{"formula": "Al2Cu", "sg": "P-3m1, no. 164", "case": "(10-10)-oriented surface, slab thickness = 12.3 Å", "xc": "GGA-PBE", "remark": "doubtful: it includes the strain energy of another functional's geometry", "specific surface energy [J/m²]": 1.1}
{"formula": "S3TeZr2", "sg": "P3m1, no. 156", "case": "neutral vacant Zr site (VZr) (3-fold site), supercell size: 24 atoms, reference: pure elements", "xc": "DFT-LDA", "remark": "doubtful: it includes the strain energy of another functional's geometry", "E_form [eV]": 4.4}
{"formula": "Co3NiSi8", "sg": "I4/mmm, no. 139", "case": "neutral vacant Co site (VCo) (site 2 of 2), calculated in a cell of 24 atoms", "xc": "DFT-LDA", "electronic DOS in a window of about ±0.4 eV centered on the Fermi energy [states/eV per atom]": 0.258}
{"formula": "Al2AsO8P", "sg": "I-4, no. 82", "case": "neutral vacant Al site (VAl), supercell size: 24 atoms, reference: pure elements", "xc": "MACE-MPA-0 (machine-learned potential)", "E_form [eV]": 13.5}
{"formula": "Al2AsP", "sg": "Cm", "xc": "MACE-MPA-0+D3(BJ) (machine-learned potential)", "B_0 [GPa]": 96}
{"formula": "zinc-blende GeSi", "xc": "GGA-PBEsol", "volume per atom [Å^3/atom]": 21}
{"formula": "cadmium(II) chloride (CdCl2)", "sg": "P-4m2, no. 115", "case": "ultrathin sheet, 4 ML", "xc": "r2SCAN+D3(BJ)", "EA [eV]": 4.5}
{"formula": "InS3Sc", "sg": "P6_3/mmc, no. 194", "case": "neutral vacant Sc site (VSc), calculated in a cell of 30 atoms", "xc": "GGA-PBE", "cell spin magnetic moment [μB]": 1.002, "maximum atom-resolved spin moment [μB]": 0.140}
{"formula": "orthorhombic barium chloride", "sg": "Pnma, no. 62", "xc": "PBE+D3", "remark": "doubtful: it includes the strain energy of another functional's geometry", "formation enthalpy [eV per atom]": -2.7, "measured": "formation enthalpy -858.6 kJ/mol (α, 298.15 K, solution calorimetry)"}
{"formula": "GeSi3", "sg": "P3m1, no. 156", "xc": "r²SCAN", "unit cell dimension a [Å]": 3.870, "lattice constant c [Å]": 6.391}
{"formula": "AsGa3PSb", "sg": "P3m1, no. 156", "xc": "GGA-PBEsol", "remark": "doubtful: it includes the strain energy of another functional's geometry", "formation enthalpy [eV per atom]": -0.2}
{"formula": "MgO4Sn3", "sg": "Pmm2, no. 25", "case": "neutral antisite Mg on the Sn sublattice (MgSn) (site 2 of 2), supercell size: 32 atoms, reference: pure elements", "xc": "SevenNet-l3i5+D3(BJ) (machine-learned potential)", "E_form [eV]": -1.9}
{"formula": "ScGaAl2O6", "sg": "R3", "case": "neutral Al-on-Ga antisite, 40-atom cell", "xc": "HSE", "calculated widest band gap in the vicinity of the Fermi level [eV]": 6.463, "calculated E_LUMO − E_HOMO [eV]": 6.463}
{"formula": "zinc-blende mercuric selenide", "case": "(110)-oriented surface, slab thickness = 8.7 Å", "xc": "HSE", "calculated E_g [eV]": 1.3, "measured": "bulk HgSe (F-43m): band gap 0.0 eV (zero-gap material)"}
{"formula": "LaNiSi", "sg": "I4_1md, no. 109", "case": "(110)-oriented surface, slab thickness = 7.3 Å", "xc": "GGA-PBE", "electronic DOS in a window of about ±0.2 eV centered on the Fermi energy [states/eV per atom]": 0.679}
{"formula": "B20 cobalt monogermanide", "case": "(001)-oriented surface, slab thickness = 9.3 Å", "xc": "PET-OMAD-S (machine-learned potential)", "specific surface energy [J/m²]": 1.5}
{"formula": "WC-type molybdenum phosphide", "case": "(11-20)-oriented surface, slab thickness = 6.4 Å", "xc": "r²SCAN", "specific surface energy [J/m²]": 2.5}
{"formula": "O6Si2Sn", "sg": "C2, no. 5", "xc": "PBE+D3", "formation enthalpy [eV per atom]": -2.3}
{"formula": "chromium trichloride (CrCl3)", "case": "ultrathin sheet", "xc": "HSEsol", "ionization potential [eV]": 8.4}
{"formula": "cesium strontium bromide (CsSrBr3)", "sg": "Pnma, no. 62", "xc": "GGA-PBEsol", "volume per atom [Å^3/atom]": 39}
{"formula": "Au2InSn", "sg": "Pmn2_1, no. 31", "case": "(100)-oriented surface, slab thickness = 4.0 Å", "xc": "GGA-PBE", "remark": "doubtful", "electronic DOS in a window of about ±0.2 eV centered on the Fermi energy [states/eV per atom]": 0.340}
{"formula": "BrHgP", "sg": "Cm, no. 8", "case": "ultrathin sheet, 1-layer slab", "xc": "PET-OMat-S (machine-learned potential)", "remark": "doubtful: it includes the strain energy of another functional's geometry", "formation enthalpy [eV per atom]": 0.0}
{"formula": "Al2InO6Sc", "sg": "R3, no. 146", "case": "Y at the Sc position (YSc), sublattice concentration 1/4", "xc": "HSE06+D3(BJ)", "calculated widest band gap in the vicinity of the Fermi level [eV]": 4.869, "calculated E_LUMO − E_HOMO [eV]": 4.869}
{"formula": "ZrMoP2", "sg": "Imm2", "xc": "PET-OMat-S (machine-learned potential)", "volume per atom [Å^3/atom]": 16}
{"formula": "AlGaNP", "sg": "Pmm2, no. 25", "case": "Sn at the Ga position (SnGa), sublattice concentration 1/8", "xc": "r²SCAN", "electronic DOS in a window of about ±0.4 eV centered on the Fermi energy [states/eV per atom]": 0.067}
{"formula": "AsSbSeTe2", "sg": "C2, no. 5", "case": "I at the Se position (ISe) (next to 2 As and 4 Sb), sublattice concentration 1/6", "xc": "GGA-PBE", "electronic DOS in a window of about ±0.4 eV centered on the Fermi energy [states/eV per atom]": 0.486}
{"formula": "spinel ZnGa2O4", "sg": "Fd-3m", "xc": "GGA-PBE", "formation enthalpy [eV per atom]": -1.8}
{"formula": "AsNaZn", "sg": "P4/nmm, no. 129", "case": "Cu at the Zn position (CuZn), sublattice concentration 1/8", "xc": "GGA-PBEsol", "energy of substitution [eV]": 0.3}
{"formula": "IrNiSi2", "sg": "Pmn2_1, no. 31", "case": "(100)-oriented surface, slab thickness = 3.5 Å", "xc": "DFT-LDA", "work function Φ [eV]": 4.7}
{"formula": "MgGeO3", "sg": "C2/m", "case": "(100) surface, 11.6 Å film", "xc": "rigid-ion Morse (force field)", "specific surface energy [J/m²]": 1.2}
{"formula": "calcite-type ferrous carbonate", "case": "B at the C position (BC), 12.5% B doping", "xc": "DFT-LDA", "electronic DOS in a window of about ±0.4 eV centered on the Fermi energy [states/eV per atom]": 0.687, "spin polarization near the Fermi level [%]": -99.88, "cell spin magnetic moment [μB]": 33, "maximum atom-resolved spin moment [μB]": 3.687}
{"formula": "Br3Cl3K2W", "sg": "Fmm2, no. 42", "xc": "SevenNet-l3i5 (machine-learned potential)", "ω_max(Γ) of the simulation cell [cm⁻¹]": 298.6}